DFT results

Within PBEsol, GaN: GaN with 2 Mg, 1 O and 2 H added, and 2 Ga and 1 N removed, in charge state −1, structure 742b0e is found to have a ΔE vs. initial structure of -1.94 eV.
potassium hexafluoroplatinate(IV) (space group Pnma) was studied in r²SCAN+rVV10, where its density equals 4.48 g/cm^3 and its E_coh equals 3.86 eV atom⁻¹.
Nb₃Rh₂In₂ (space group I4/mmm) was studied in r²SCAN+rVV10, where its theoretical band gap equals 0.00 eV.
a Heusler LaAu₂In(111) slab (space group Fm3̄m) was studied in PBE, where its surface energy per unit area equals 0.79 J/m2.
Within r²SCAN (on a learned potential's structures, which DFT didn't relax again where its forces were small, with any size correction from that potential's own relaxations), LiI·H₂O (space group Imma) (ion: Li, by: vacancy, directions: 3) is found to have a 3D Li vacancy migration barrier of 0.34 eV.
Si: silicon with 2 Cu and 1 H added, in charge state −1, structure cc4705 was studied in PBEsol, where its ΔE vs. initial structure equals 0.17 eV.
Within PBE-D3, Si(NHEt)4, 300 °C is found to have an ETS(oxide) of -0.01 eV and a reaction energy on oxide of -0.71 eV.
Ca5Pd2Sn (space group I4/mcm) was studied in r²SCAN, where its density equals 3.94 g/cm^3, its E_hull (compound itself excluded from the hull) equals 6 meV/atom, its E_coh equals 3.40 eV atom⁻¹ and its total DOS at the Fermi energy equals 0.55 per eV per atom.